Calculated properties

Task: estimate the r2SCAN result for berlinite (AlPO4).
Answer: vib. free energy (50 K) 102 meV per atom, vib. free energy (100 K) 101 meV per atom, vib. free energy (200 K) 94 meV per atom, vib. free energy (298 K) 81 meV per atom, vib. free energy (600 K) 14 meV per atom and vib. free energy (1000 K) -126 meV per atom

Q: What does r2SCAN give for SrAlIO6 [No. 163]?
A: The vib. free energy (50 K) is 77 meV per atom, the vib. free energy (100 K) is 76 meV per atom, the vib. free energy (200 K) is 68 meV per atom, the vib. free energy (298 K) is 54 meV per atom, the vib. free energy (600 K) is -23 meV per atom and the vib. free energy (1000 K) is -179 meV per atom.

Task: estimate the r2SCAN result for BaMg2Ge2 [No. 139].
Answer: vib. free energy (50 K) 28 meV per atom, vib. free energy (100 K) 24 meV per atom, vib. free energy (200 K) 3 meV per atom, vib. free energy (298 K) -28 meV per atom, vib. free energy (600 K) -169 meV per atom and vib. free energy (1000 K) -415 meV per atom

Task: estimate the r2SCAN result for BaB4Se7 [No. 31].
Answer: vib. free energy (50 K) 53 meV per atom, vib. free energy (100 K) 50 meV per atom, vib. free energy (200 K) 35 meV per atom, vib. free energy (298 K) 12 meV per atom, vib. free energy (600 K) -98 meV per atom and vib. free energy (1000 K) -301 meV per atom

Task: estimate the r2SCAN+rVV10 result for Sr2CaSe3 [No. 71].
Answer: vib. free energy (50 K) 24 meV per atom, vib. free energy (100 K) 19 meV per atom, vib. free energy (200 K) -4 meV per atom, vib. free energy (298 K) -39 meV per atom, vib. free energy (600 K) -189 meV per atom and vib. free energy (1000 K) -447 meV per atom

Task: estimate the r2SCAN+rVV10 result for YPSe2S2 [No. 2].
Answer: vib. free energy (50 K) 40 meV per atom, vib. free energy (100 K) 36 meV per atom, vib. free energy (200 K) 17 meV per atom, vib. free energy (298 K) -11 meV per atom, vib. free energy (600 K) -137 meV per atom and vib. free energy (1000 K) -364 meV per atom

Task: estimate the r2SCAN result for V5Ge3 [No. 193].
Answer: vib. free energy (50 K) 40 meV per atom, vib. free energy (100 K) 38 meV per atom, vib. free energy (200 K) 25 meV per atom, vib. free energy (298 K) 2 meV per atom, vib. free energy (600 K) -111 meV per atom and vib. free energy (1000 K) -318 meV per atom

Task: estimate the r2SCAN result for Sc3Ni2Si3 [No. 63].
Answer: vib. free energy (50 K) 44 meV per atom, vib. free energy (100 K) 42 meV per atom, vib. free energy (200 K) 30 meV per atom, vib. free energy (298 K) 8 meV per atom, vib. free energy (600 K) -99 meV per atom and vib. free energy (1000 K) -299 meV per atom

Q: What does r2SCAN+rVV10 give for Ba3BiN [No. 194]?
A: The vib. free energy (50 K) is 20 meV per atom, the vib. free energy (100 K) is 12 meV per atom, the vib. free energy (200 K) is -20 meV per atom, the vib. free energy (298 K) is -62 meV per atom, the vib. free energy (600 K) is -237 meV per atom and the vib. free energy (1000 K) is -527 meV per atom.

Q: What does r2SCAN+rVV10 give for CaInBr3 [No. 63]?
A: The vib. free energy (50 K) is 16 meV per atom, the vib. free energy (100 K) is 6 meV per atom, the vib. free energy (200 K) is -28 meV per atom, the vib. free energy (298 K) is -74 meV per atom, the vib. free energy (600 K) is -258 meV per atom and the vib. free energy (1000 K) is -562 meV per atom.

Task: estimate the r2SCAN result for Cu2ZnSnS4 [P-42c].
Answer: vib. free energy (50 K) 36 meV per atom, vib. free energy (100 K) 32 meV per atom, vib. free energy (200 K) 14 meV per atom, vib. free energy (298 K) -14 meV per atom, vib. free energy (600 K) -141 meV per atom and vib. free energy (1000 K) -370 meV per atom

Q: What does r2SCAN give for Y2Zr2O7 [No. 12]?
A: The vib. free energy (50 K) is 62 meV per atom, the vib. free energy (100 K) is 60 meV per atom, the vib. free energy (200 K) is 50 meV per atom, the vib. free energy (298 K) is 32 meV per atom, the vib. free energy (600 K) is -61 meV per atom and the vib. free energy (1000 K) is -240 meV per atom.

Task: estimate the r2SCAN result for LiSr3RuO6 [No. 167].
Answer: vib. free energy (50 K) 55 meV per atom, vib. free energy (100 K) 53 meV per atom, vib. free energy (200 K) 42 meV per atom, vib. free energy (298 K) 23 meV per atom, vib. free energy (600 K) -75 meV per atom and vib. free energy (1000 K) -261 meV per atom

Q: What does r2SCAN give for LaIr2O6 [No. 162]?
A: The vib. free energy (50 K) is 63 meV per atom, the vib. free energy (100 K) is 61 meV per atom, the vib. free energy (200 K) is 50 meV per atom, the vib. free energy (298 K) is 32 meV per atom, the vib. free energy (600 K) is -61 meV per atom and the vib. free energy (1000 K) is -239 meV per atom.

Q: What does r2SCAN+rVV10 give for HgSnSe [No. 156]?
A: The vib. free energy (50 K) is 12 meV per atom, the vib. free energy (100 K) is 1 meV per atom, the vib. free energy (200 K) is -36 meV per atom, the vib. free energy (298 K) is -85 meV per atom, the vib. free energy (600 K) is -280 meV per atom and the vib. free energy (1000 K) is -598 meV per atom.

Q: What does r2SCAN+rVV10 give for LiAsF6·3H2O [No. 186]?
A: The vib. free energy (50 K) is 152 meV per atom, the vib. free energy (100 K) is 150 meV per atom, the vib. free energy (200 K) is 141 meV per atom, the vib. free energy (298 K) is 125 meV per atom, the vib. free energy (600 K) is 48 meV per atom and the vib. free energy (1000 K) is -102 meV per atom.